## K2NiF4-type Ba2ZrO4, under +6.75% shear between [110] and [001]
PBE0 results
computed VBM–CBM gap: 5.34 eV